| Compound | Symmetry | Functional | Result |
|---|---|---|---|
| Ba3BPO7 | P63mc | DFT (PBE) | E_form -2.81 eV/atom |
| orthorhombic GeSiO₄ | Cmmm | PBEsol+U | calculated band gap 3.37 eV |